Calculated properties

At the DFT (PBEsol) level, In₄Ge₂TeS (I4̄) shows a bulk modulus B0 of 45 GPa.
According to DFT (PBEsol), Ta₄Cr₃RuN₄ (I4mm) has an average volume per atom of 11.1 Å³/atom.
At the r2SCAN+D3(BJ) level, HfTe₂S (P2₁/m) shows a mean distance d_avg of the 2 nearest atoms from the Hf site of 2.570 angstrom.
At the vdW-DF3-opt1 level, Y₂Ru₂Ga (Immm) shows a formation enthalpy of -0.49 eV atom⁻¹.
At the r2SCAN meta-GGA level, c-zirconium(IV) nitride (+1% biaxial strain in the (110) plane) shows a total energy per atom referenced to zero strain of 2.407 meV atom⁻¹ and a mean in-plane normal stress in the tension-positive convention of 3.341 GPa.
At the r2SCAN meta-GGA level, ScNb₂Zn₆ (P6/mmm) (remark: doubtful) shows an electrical resistivity at 300 K of 65.7 μΩ-cm.
According to DFT (PBEsol), HfNb₃C₂N₂ (P3m1) has a bulk modulus B0 of 287 GPa.
At the vdW-DF3-opt1 level, ScAuS₂ (P3m1) shows a direction-averaged hole mass mh (harmonic mean) of 0.408 m0 and a structural energy difference relative to the R3̄m form of 117.3 meV atom⁻¹.
At the HSE06 hybrid DFT level, antiperovskite tetramanganese nitride (+0.5% uniaxial strain along [001]) shows a minimum optical phonon frequency ω_min at the Γ point (imaginary modes negative) of 190.6 cm⁻¹.
According to DFT (PBEsol), Fe₂CoNi₅ (P2/m) has a ΔH_mix relative to Co₃Ni₅ (P2/m) and Fe₃Ni₅ (P2/m) of -26.84 meV atom⁻¹, a Voigt-Reuss-Hill Poisson ratio ν_VRH of 0.292, a polycrystalline P-wave velocity of 6.396 km/s, a vt (polycrystal) of 3.469 km/s and a Debye temperature derived from elastic moduli of 524.8 K.
At the r2SCAN+D3(BJ)-ATM level, MAX-phase Ti₂CGe (+1% biaxial strain in the (10-10) plane) shows an average volume per atom of 13.3 Å³/atom.
According to HSE06 hybrid DFT, Nb₂MoRu (P4/mmm) (remark: doubtful: it includes the strain energy of another functional's geometry) has a formation enthalpy of -0.38 eV atom⁻¹.